Computed values

## Zr₂AgAl (No. 123), uniaxially strained by +0.5% along [110]
PBEsol results
volume: 18.8 Å^3/atom

## Cd₂MgTe₃ (No. 44)
DD-r²SCANH results
calculated minimum direct band gap: 2.517 eV

## Ta₂Co₃Cu (No. 166), [0001]–[1-100] shear strain: +6.75%
r2SCAN results
remark: without LO-TO splitting
highest-frequency Γ mode without LO–TO splitting: 412 cm-1

## GaAl₂P₂N (No. 44)
PBEsol0 results
calculated energy gap: 2.27 eV

## Au₅InF₈ (No. 119)
vdW-DF2 results
ΔEf: -1.29 eV per atom

## Rb₂K₂SeS (No. 31)
HSE06 results
ρ_calc: 2.871 g/cm^3
average distance from each atom to its closest neighbor: 3.275 angstrom
a-axis lattice constant: 5.088 angstrom
length of lattice vector b: 8.452 angstrom
c: 9.688 angstrom
mean separation ⟨d⟩ between sulfur and its 9 closest neighbors: 3.413 angstrom

## EuCo2P2 (I4/mmm)
PBEsol results
magnetic moment per atom: 1.58 Bohr magnetons per atom

## AuP2 (P21/c)
r2SCAN results
calculated minimum direct band gap: 0.364 eV

## Ca₃S₂Se (No. 164), ε_biax = -1.2% in the (10-10) plane
PBEsol results
remark: without LO-TO splitting
highest-frequency Γ mode without LO–TO splitting: 310 cm-1

## LiZrPdGa (No. 216)
PBEsol results
softest optical mode frequency at q = 0 (negative if unstable): 166.9 cm-1
double refraction (ne − no): 0.000

## CdIn₂PbCl₆ (No. 146)
vdW-DF results
directionally averaged hole effective mass (harmonic mean): 3.709 m_e

## Y₃InN (No. 221), at the lattice parameters of Sc₃InN
r2SCAN results
remark: without LO-TO splitting
highest-frequency Γ mode without LO–TO splitting: 590 cm-1